Computed values

## surface reaction H₂O_ads → OH_ads + H_ads on single-crystal Rh(100)
harmonic transition-state theory on RPBE//rev-vdW-DF2 results
lg(k_fwd/s⁻¹) at 200 °C: 4.6
lg(k_fwd/s⁻¹) at 300 °C: 5.8
lg(k_fwd/s⁻¹) at 400 °C: 6.7
log10 of the reverse rate coefficient in s⁻¹ per surface site at 300 °C, for unit coverages of the reacting species: 5.1
log10 of the reactive sticking probability at 300 °C: -8.2

## the reaction Ir(CH2CHCH2)(CO)3* → Ir(CH2CCH2)(CO)3* + H* on Ir(211) precovered with 2.2 CH2CHCH2 per nm², 1.82 nm² cell
harmonic transition-state theory on RPBE//rev-vdW-DF2 results
remark: it may split as it lands; may be too fast, as any rise to the separated fragments isn't counted
lg(k_fwd/s⁻¹) at 200 °C: 4.2
lg(k_fwd/s⁻¹) at 300 °C: 5.5
lg(k_fwd/s⁻¹) at 400 °C: 6.5

## reaction Ru(dmbd)(CO)3* → Ru(dmbd)(CO)2* + CO* on Ru(10-15) precovered with 5.9 CO per nm², 1.69 nm² cell, dmbd: 2,3-dimethylbutadiene
harmonic transition-state theory on optB88-vdW//rev-vdW-DF2 results
remark: the same calculation in rev-vdW-DF2 missed its lab check on clean surfaces' barriers; no saddle, and the path may rise further; may be too fast, as any rise to the separated fragments isn't counted
lg(k_fwd/s⁻¹) at 200 °C: 10.0
lg(k_fwd/s⁻¹) at 300 °C: 10.5
lg(k_fwd/s⁻¹) at 400 °C: 10.8

## bond-breaking step HCHO* → CH₂* + O* on oxygen-precovered molybdenum (110), 10.7 O nm⁻², supercell area of 1.12 nm²
harmonic transition-state theory on r2SCAN+rVV10//rev-vdW-DF2 results
remark: the same calculation in rev-vdW-DF2 missed its lab check on clean surfaces' barriers; the layer has a lower arrangement that the search missed
lg(k_fwd/s⁻¹) at 200 °C: 3.3
lg(k_fwd/s⁻¹) at 300 °C: 5.1
lg(k_fwd/s⁻¹) at 400 °C: 6.3